Relaxed structures from a DFT study of Cr on Ga's site at the perfect basal screw dislocation in GaN (P63mc)

They can include metastable forms and reference structures, such as a clean host or a free molecule. Learned potentials proposed many of the starting structures, and made any amorphous part.

The defect in the dipole's cell (CrGa287N288, charge -1, net moment 4 μB), relaxed in r2SCAN:
576
Lattice="16.6421 -15.5336 1.5917 16.5744 15.5336 -1.592 0 0 12.7345" pbc="T T T"
N 23.266 7.443 -0.678
Ga 10.363 8.083 -0.632
N 12.206 7.446 -0.477
Ga 21.431 8.09 -0.512
N 21.435 10.045 -0.491
Ga 12.213 10.656 -0.489
N 21.424 4.877 -0.406
Ga 12.218 5.498 -0.42
N 17.736 7.458 -0.407
Ga 15.895 8.091 -0.399
N 15.899 10.039 -0.402
Ga 17.736 10.68 -0.395
Ga 21.404 2.923 -0.254
N 15.902 4.862 -0.316
Ga 17.739 5.507 -0.325
N 17.736 12.63 -0.319
Ga 15.894 13.266 -0.294
N 12.204 2.259 -0.186
N 17.723 2.274 -0.141
Ga 15.893 2.913 -0.149
N 15.926 -0.319 0.131
Ga 17.757 0.326 0.102
N 21.403 -0.326 0.158
Ga 12.242 0.314 0.179
Ga 23.221 0.327 0.231
N 3.862 2.274 0.212
Ga 29.727 2.897 0.228
N 17.768 -2.904 0.313
Ga 15.931 -2.269 0.294
N 12.246 -2.922 0.39
Ga 21.457 -2.271 0.391
N 10.431 -0.327 0.378
N 25.993 2.227 0.395
Ga 10.414 -2.272 0.535
Ga 23.307 -4.852 0.634
N 23.285 -2.911 0.587
Ga 7.61 2.901 0.561
N 7.613 4.85 0.609
N 10.404 -5.504 0.661
Ga 26.049 5.467 0.659
N 27.011 -5.504 0.93
Ga 6.7 -4.851 0.944
N 9.43 7.439 0.946
Ga 24.202 8.08 0.892
N 6.69 -2.894 0.969
Ga 27.025 -2.306 1.032
Ga 24.21 2.881 1.046
N 24.213 4.846 0.991
Ga 9.443 5.489 0.961
N 20.498 7.462 1.094
Ga 13.134 8.083 1.124
N 13.14 10.026 1.111
Ga 20.503 10.679 1.117
N 28.868 -2.944 1.207
Ga 4.854 -2.272 1.179
N 27.039 -0.417 1.169
N 9.393 2.244 1.241
N 13.146 4.856 1.196
Ga 20.5 5.511 1.187
N 14.975 7.449 1.192
Ga 18.659 8.095 1.178
N 18.662 10.046 1.188
Ga 14.973 10.675 1.193
Ga 6.645 0.349 1.321
N 18.661 4.872 1.272
Ga 14.981 5.501 1.263
N 14.979 12.622 1.283
Ga 18.657 13.268 1.281
N 4.84 -0.32 1.395
Ga 28.799 0.294 1.443
N 20.471 2.276 1.381
Ga 13.135 2.91 1.396
Ga 18.649 2.92 1.428
N 32.542 -0.319 1.464
Ga 1.148 0.328 1.488
N 14.968 2.269 1.458
N 14.997 -13.264 1.741
N 18.683 -0.314 1.72
Ga 15.001 0.32 1.707
Ga 20.515 0.336 1.724
Ga 18.679 -12.612 1.76
N 13.176 -0.326 1.786
N 24.208 -0.299 1.849
N 28.798 2.25 1.81
Ga 4.795 2.926 1.843
N 18.699 -10.662 1.917
Ga 15.009 -10.037 1.933
N 15.009 -2.911 1.903
Ga 18.695 -2.264 1.896
N 13.177 -10.682 2.008
Ga 20.535 -10.021 1.999
N 15.008 -8.084 1.998
Ga 18.697 -7.437 2.007
N 18.699 -5.488 1.994
Ga 15.009 -4.862 1.994
N 20.53 -2.899 1.993
Ga 13.171 -2.275 1.954
Ga 9.446 0.316 1.961
N 6.591 2.241 2.026
Ga 26.948 2.845 2.04
N 20.536 -8.073 2.091
Ga 13.165 -7.456 2.072
N 13.172 -5.504 2.08
Ga 20.542 -4.849 2.06
N 9.463 -8.102 2.249
N 9.463 -2.909 2.169
Ga 24.248 -2.218 2.171
N 26.987 4.827 2.211
Ga 6.664 5.491 2.189
Ga 24.236 -7.447 2.293
N 24.24 -5.498 2.251
Ga 9.472 -4.861 2.265
N 7.634 -5.495 2.513
Ga 26.076 -4.847 2.509
Ga 7.641 -2.259 2.55
N 23.265 7.449 2.503
N 26.063 -2.906 2.597
N 10.387 4.847 2.593
Ga 23.27 5.49 2.593
Ga 10.365 8.087 2.55
N 12.205 7.446 2.707
Ga 21.43 8.092 2.671
N 21.434 10.046 2.692
Ga 12.207 10.676 2.691
N 3.922 -2.902 2.77
Ga 29.779 -2.272 2.824
N 7.689 -0.314 2.76
Cr 26.042 0.324 2.833
N 23.21 2.273 2.76
Ga 10.377 2.905 2.831
N 21.423 4.881 2.777
Ga 12.218 5.498 2.764
N 17.736 7.458 2.777
Ga 15.896 8.091 2.784
N 15.9 10.04 2.783
Ga 17.737 10.681 2.789
Ga 21.41 2.928 2.933
N 15.903 4.863 2.868
Ga 17.74 5.507 2.858
N 17.736 12.631 2.866
Ga 15.895 13.269 2.89
N 29.795 -0.326 3.001
Ga 3.902 0.339 3.036
N 12.203 2.259 2.997
N 17.724 2.276 3.043
Ga 15.894 2.914 3.034
N 2.081 -0.316 3.053
Ga 31.607 0.322 3.072
N 17.758 -13.258 3.329
Ga 15.922 -12.62 3.344
N 15.929 -0.318 3.315
Ga 17.761 0.329 3.287
N 21.46 -0.306 3.362
Ga 12.241 0.314 3.363
Ga 23.292 0.366 3.371
N 3.862 2.275 3.395
Ga 29.736 2.91 3.402
N 15.94 -10.669 3.509
Ga 17.773 -10.025 3.514
N 17.77 -2.902 3.497
Ga 15.932 -2.268 3.477
N 21.465 -10.658 3.592
Ga 12.238 -10.05 3.622
N 17.773 -8.075 3.593
Ga 15.932 -7.444 3.588
N 15.936 -5.493 3.587
Ga 17.775 -4.852 3.576
N 12.246 -2.921 3.573
Ga 21.475 -2.255 3.577
N 10.431 -0.327 3.562
N 12.237 -8.091 3.67
Ga 21.469 -7.437 3.695
N 21.474 -5.485 3.668
Ga 12.243 -4.87 3.676
Ga 10.413 -2.272 3.718
N 25.976 2.314 3.688
Ga 7.609 2.902 3.744
Ga 10.396 -7.459 3.826
N 10.404 -5.503 3.844
Ga 23.315 -4.83 3.815
N 23.308 -2.878 3.774
N 7.613 4.851 3.791
Ga 26.046 5.476 3.839
N 23.303 -8.091 3.864
N 27.013 -5.501 4.111
Ga 6.7 -4.852 4.127
Ga 9.443 5.492 4.143
N 9.43 7.442 4.128
Ga 24.201 8.08 4.076
N 6.69 -2.894 4.152
Ga 27.027 -2.214 4.225
N 24.202 4.885 4.183
Ga 24.218 2.924 4.251
N 20.499 7.464 4.278
Ga 13.132 8.089 4.305
N 13.137 10.035 4.29
Ga 20.503 10.68 4.3
N 28.855 -2.917 4.387
Ga 4.854 -2.272 4.362
N 9.392 2.244 4.425
N 13.146 4.857 4.379
Ga 14.98 5.503 4.446
Ga 20.501 5.513 4.372
N 14.973 7.452 4.376
Ga 18.66 8.095 4.362
N 18.662 10.046 4.372
Ga 14.973 10.678 4.375
N 27.127 -0.294 4.457
Ga 6.645 0.349 4.505
N 18.662 4.874 4.456
N 14.977 12.625 4.466
Ga 18.657 13.269 4.466
N 4.84 -0.32 4.578
N 32.543 -0.315 4.649
Ga 28.887 0.334 4.631
N 14.967 2.269 4.641
N 20.473 2.282 4.565
Ga 13.135 2.91 4.579
Ga 18.651 2.922 4.612
Ga 1.15 0.329 4.671
N 15.003 -13.261 4.922
Ga 18.68 -12.611 4.941
N 18.693 -0.312 4.901
Ga 15.001 0.32 4.889
Ga 20.527 0.343 4.907
N 13.176 -0.325 4.969
N 28.828 2.284 5
Ga 4.795 2.926 5.026
N 18.7 -10.661 5.099
Ga 15.012 -10.032 5.114
N 15.009 -2.91 5.085
Ga 13.172 -2.275 5.137
Ga 18.7 -2.262 5.078
Ga 9.446 0.316 5.144
N 13.18 -10.671 5.188
Ga 20.536 -10.019 5.181
N 15.01 -8.08 5.181
Ga 18.698 -7.436 5.19
N 18.702 -5.486 5.176
Ga 15.01 -4.86 5.176
Ga 20.544 -4.847 5.242
N 20.536 -2.897 5.172
N 24.32 -0.302 5.161
N 6.591 2.241 5.209
Ga 26.989 2.937 5.196
N 20.537 -8.071 5.272
Ga 13.167 -7.451 5.251
N 13.173 -5.5 5.262
N 9.463 -8.092 5.432
N 24.245 -5.487 5.433
Ga 9.472 -4.861 5.448
N 9.463 -2.909 5.352
Ga 24.261 -2.24 5.379
N 27.001 4.884 5.405
Ga 6.664 5.491 5.371
Ga 24.237 -7.44 5.475
N 7.633 -5.493 5.698
Ga 26.085 -4.839 5.684
Ga 7.64 -2.259 5.733
N 23.264 7.457 5.694
Ga 10.364 8.088 5.732
N 26.079 -2.894 5.774
N 10.387 4.848 5.776
Ga 23.268 5.501 5.782
N 7.688 -0.314 5.944
N 23.201 2.256 5.95
Ga 12.218 5.5 5.946
N 12.204 7.449 5.889
Ga 21.429 8.095 5.857
N 21.433 10.049 5.876
Ga 12.208 10.675 5.875
N 3.922 -2.9 5.954
Ga 29.778 -2.262 6.006
Ga 26.09 0.343 5.982
Ga 10.377 2.905 6.013
N 21.425 4.883 5.965
Ga 17.739 5.509 6.042
N 17.735 7.459 5.961
Ga 15.895 8.093 5.967
N 15.899 10.041 5.966
Ga 17.736 10.681 5.973
N 17.736 12.631 6.05
Ga 21.407 2.929 6.121
N 15.903 4.864 6.051
Ga 15.894 13.268 6.075
N 2.08 -0.314 6.238
N 29.818 -0.319 6.207
Ga 3.902 0.339 6.22
N 12.203 2.259 6.18
N 17.723 2.275 6.225
Ga 15.893 2.914 6.217
Ga 31.625 0.326 6.269
N 17.761 -13.257 6.512
Ga 15.926 -12.617 6.526
N 15.93 -0.318 6.497
N 21.455 -0.314 6.547
Ga 12.24 0.314 6.545
Ga 17.762 0.328 6.467
Ga 23.272 0.354 6.602
N 3.863 2.275 6.578
Ga 29.753 2.918 6.591
N 15.94 -10.666 6.692
Ga 17.774 -10.024 6.696
N 17.771 -2.902 6.677
Ga 15.933 -2.268 6.66
N 10.43 -0.327 6.745
N 21.464 -10.657 6.774
Ga 12.256 -10.029 6.807
N 17.774 -8.074 6.775
Ga 15.933 -7.442 6.771
N 15.936 -5.492 6.769
Ga 17.776 -4.852 6.759
N 12.246 -2.921 6.756
Ga 21.471 -2.264 6.763
N 26.005 2.259 6.782
N 12.244 -8.077 6.854
Ga 21.468 -7.439 6.878
N 21.472 -5.488 6.85
Ga 12.244 -4.87 6.86
Ga 10.413 -2.272 6.902
Ga 7.609 2.901 6.927
N 23.304 -8.09 7.045
Ga 10.398 -7.456 7.008
N 10.405 -5.499 7.028
Ga 23.314 -4.841 7.002
N 23.304 -2.89 6.964
N 7.612 4.85 6.974
Ga 26.05 5.498 7.025
N 27.012 -5.497 7.293
Ga 6.7 -4.849 7.311
N 6.69 -2.893 7.336
Ga 9.443 5.489 7.326
N 9.43 7.44 7.309
Ga 24.2 8.09 7.263
Ga 27.021 -2.254 7.414
Ga 24.222 2.905 7.419
N 24.217 4.863 7.363
Ga 4.854 -2.271 7.546
N 20.497 7.464 7.463
Ga 13.132 8.088 7.488
Ga 18.659 8.096 7.546
N 13.136 10.034 7.473
Ga 20.503 10.681 7.485
N 28.855 -2.915 7.57
N 27.045 -0.316 7.596
N 9.392 2.244 7.608
N 13.145 4.857 7.561
N 18.66 4.873 7.64
Ga 14.98 5.503 7.629
Ga 20.499 5.514 7.556
N 14.973 7.452 7.559
N 18.662 10.047 7.556
Ga 14.972 10.677 7.559
N 14.974 12.625 7.65
Ga 18.657 13.268 7.65
Ga 6.645 0.349 7.689
N 20.467 2.277 7.748
N 4.839 -0.32 7.763
N 32.549 -0.318 7.843
Ga 28.852 0.321 7.798
N 14.966 2.269 7.823
Ga 13.134 2.91 7.761
Ga 18.646 2.921 7.796
Ga 1.154 0.329 7.86
N 15.016 -13.258 8.11
Ga 18.68 -12.612 8.126
N 18.687 -0.315 8.083
Ga 15 0.32 8.07
Ga 20.517 0.339 8.091
N 13.175 -0.326 8.152
N 28.819 2.268 8.172
Ga 4.794 2.925 8.21
N 18.699 -10.661 8.283
Ga 15.019 -10.03 8.3
N 15.009 -2.91 8.268
Ga 13.171 -2.275 8.32
Ga 18.696 -2.265 8.261
Ga 9.446 0.316 8.328
N 13.187 -10.666 8.376
Ga 20.535 -10.021 8.364
N 15.013 -8.078 8.365
Ga 13.17 -7.448 8.438
Ga 18.697 -7.438 8.373
N 13.173 -5.498 8.447
N 18.699 -5.489 8.359
Ga 15.011 -4.86 8.36
Ga 20.542 -4.852 8.425
N 20.531 -2.902 8.354
N 24.293 -0.308 8.357
N 6.591 2.241 8.393
Ga 26.987 2.909 8.357
N 20.536 -8.074 8.455
N 9.464 -2.907 8.536
N 9.462 -8.081 8.619
N 24.242 -5.496 8.618
Ga 9.473 -4.859 8.632
Ga 24.249 -2.25 8.57
N 26.997 4.858 8.576
Ga 6.663 5.487 8.555
Ga 24.236 -7.448 8.659
N 7.633 -5.487 8.883
Ga 26.08 -4.852 8.872
Ga 7.641 -2.258 8.917
N 23.265 7.448 8.875
Ga 10.364 8.08 8.916
N 26.07 -2.907 8.96
N 10.387 4.847 8.959
Ga 23.271 5.49 8.963
Ga 21.43 8.092 9.04
N 3.922 -2.9 9.138
N 7.689 -0.314 9.128
N 23.199 2.246 9.125
N 21.426 4.879 9.146
Ga 12.218 5.497 9.13
N 12.205 7.445 9.072
N 17.735 7.458 9.144
N 15.899 10.04 9.149
N 21.434 10.047 9.06
Ga 12.207 10.668 9.061
Ga 29.774 -2.268 9.193
Ga 26.05 0.32 9.188
Ga 10.377 2.905 9.197
N 15.901 4.863 9.234
Ga 17.738 5.508 9.225
Ga 15.895 8.092 9.151
Ga 17.736 10.681 9.156
N 17.734 12.631 9.233
Ga 21.405 2.924 9.301
Ga 15.893 13.268 9.259
N 2.082 -0.316 9.425
N 29.786 -0.323 9.377
Ga 3.903 0.339 9.405
Ga 31.606 0.322 9.449
N 12.203 2.259 9.364
N 17.72 2.275 9.408
Ga 15.89 2.914 9.4
Ga 17.753 0.327 9.648
N 17.764 -13.258 9.699
Ga 15.93 -12.617 9.716
N 15.924 -0.319 9.679
N 21.439 -0.32 9.729
Ga 12.241 0.314 9.729
Ga 15.93 -2.269 9.843
Ga 23.254 0.344 9.805
N 3.863 2.274 9.764
Ga 29.741 2.907 9.775
N 15.942 -10.667 9.879
Ga 17.776 -10.025 9.882
Ga 17.774 -4.854 9.943
N 12.246 -2.92 9.94
N 17.767 -2.905 9.86
Ga 21.461 -2.27 9.947
N 10.431 -0.327 9.929
N 25.998 2.248 9.939
N 21.463 -10.659 9.958
Ga 12.253 -10.035 9.99
N 12.241 -8.082 10.038
N 17.774 -8.075 9.959
Ga 15.933 -7.443 9.956
N 15.935 -5.493 9.954
N 21.468 -5.494 10.034
Ga 12.245 -4.868 10.045
Ga 21.466 -7.444 10.062
N 23.292 -2.901 10.145
Ga 10.414 -2.272 10.086
Ga 7.609 2.901 10.112
N 23.302 -8.096 10.228
Ga 10.399 -7.452 10.195
N 10.405 -5.498 10.213
Ga 23.308 -4.851 10.187
N 7.612 4.849 10.158
Ga 26.049 5.483 10.205
Ga 24.201 8.082 10.445
N 27.012 -5.508 10.475
Ga 6.7 -4.848 10.496
N 6.691 -2.892 10.52
N 24.216 4.853 10.543
Ga 9.443 5.488 10.511
N 9.43 7.437 10.495
Ga 27.015 -2.268 10.602
Ga 24.213 2.896 10.599
N 20.498 7.462 10.645
Ga 4.854 -2.271 10.73
N 13.145 4.856 10.746
Ga 20.5 5.512 10.739
N 14.974 7.45 10.743
Ga 13.133 8.082 10.671
Ga 18.659 8.095 10.73
N 13.139 10.026 10.655
N 18.662 10.046 10.739
Ga 14.972 10.675 10.743
Ga 20.503 10.679 10.668
N 28.852 -2.922 10.756
N 27.027 -0.33 10.766
N 9.393 2.244 10.792
N 18.66 4.873 10.822
Ga 14.98 5.501 10.813
N 14.975 12.622 10.832
Ga 18.657 13.268 10.833
N 4.841 -0.32 10.947
Ga 6.646 0.349 10.873
N 20.463 2.276 10.928
Ga 13.135 2.91 10.946
N 32.538 -0.318 11.021
Ga 1.146 0.328 11.042
Ga 28.834 0.308 10.988
N 14.967 2.268 11.008
Ga 18.644 2.921 10.978
N 15.005 -13.262 11.292
Ga 18.68 -12.612 11.312
N 13.176 -0.326 11.337
N 18.67 -0.318 11.262
Ga 15.001 0.32 11.256
Ga 20.496 0.336 11.269
Ga 18.691 -2.267 11.444
N 28.807 2.257 11.354
Ga 4.795 2.925 11.394
N 18.699 -10.662 11.469
Ga 15.014 -10.034 11.484
Ga 20.535 -10.022 11.55
N 15.01 -8.081 11.549
N 18.696 -5.491 11.544
Ga 15.01 -4.861 11.545
N 15.009 -2.911 11.453
N 20.523 -2.909 11.536
Ga 13.171 -2.275 11.505
N 24.275 -0.319 11.515
Ga 9.447 0.316 11.512
Ga 26.974 2.889 11.544
N 13.182 -10.675 11.558
N 20.535 -8.075 11.64
Ga 13.168 -7.452 11.623
Ga 18.696 -7.44 11.558
N 13.173 -5.501 11.632
Ga 20.538 -4.857 11.609
N 6.591 2.241 11.577
N 9.463 -2.908 11.72
Ga 24.24 -2.261 11.749
Ga 6.663 5.487 11.741
N 9.463 -8.092 11.8
Ga 24.234 -7.455 11.842
N 24.237 -5.508 11.8
Ga 9.472 -4.86 11.817
N 26.992 4.843 11.757
N 7.633 -5.493 12.065
Ga 26.074 -4.869 12.052
N 26.056 -2.933 12.133
Ga 7.641 -2.258 12.101
N 10.387 4.846 12.144
Ga 23.272 5.484 12.146
N 3.922 -2.902 12.321
N 7.689 -0.314 12.312
N 23.194 2.242 12.299
Ga 29.774 -2.271 12.38
Ga 26.032 0.279 12.4
Ga 10.377 2.905 12.382
N 2.08 -0.316 12.605
N 29.782 -0.327 12.559
Ga 3.902 0.339 12.587
Ga 31.597 0.32 12.632
N 17.758 -13.259 12.882
Ga 15.922 -12.621 12.9
N 15.939 -10.67 13.063
N 21.464 -10.659 13.143
Ga 17.773 -10.026 13.066
N 17.773 -8.076 13.145
Ga 15.931 -7.445 13.141
N 15.935 -5.494 13.138
Ga 17.774 -4.854 13.128
Ga 12.248 -10.045 13.174
N 12.239 -8.09 13.222
Ga 21.465 -7.443 13.247
N 21.465 -5.495 13.219
Ga 12.244 -4.871 13.229
N 23.302 -8.095 13.415
Ga 10.397 -7.46 13.379
